r²SCAN predicts that Fe9ZnGe2 (#139) has a ρ × λ (worst axis) of 14.5 ×10⁻¹⁶ Ω m² and a spin polarization P of the electric current of 71 %.

r²SCAN predicts that TiTaCrRh (#99) has a ρ × λ (worst axis) of 38.1 ×10⁻¹⁶ Ω m².

r²SCAN predicts that Ta5Mo4Zn (#123) has a ρ × λ (worst axis) of 24.3 ×10⁻¹⁶ Ω m².

r²SCAN gives SrPdAuSn2 (#129) a ρ × λ (worst axis) of 23.2 ×10⁻¹⁶ Ω m².

r²SCAN gives Y2AuGa8 (P4/mmm) a ρ × λ (worst axis) of 24.0 ×10⁻¹⁶ Ω m².

r²SCAN predicts that Y2Zr4Al3C3 (#15) has a ρ × λ (worst axis) of 73.8 ×10⁻¹⁶ Ω m².

r²SCAN predicts that Ca3Ag8Zn3 (#71) has a ρ × λ (worst axis) of 16.8 ×10⁻¹⁶ Ω m².

r²SCAN gives LaRh2Cu3 (#191) a ρ × λ (worst axis) of 18.0 ×10⁻¹⁶ Ω m².